DFT results

compound	space group	method	mean Bader basin volume (Mg) [Å³]	mean Bader basin volume (V) [Å³]	mean Bader basin volume (Pt) [Å³]
tetragonal Pt5VMg4	P4/mmm	r²SCAN	5.1	9.8	24.5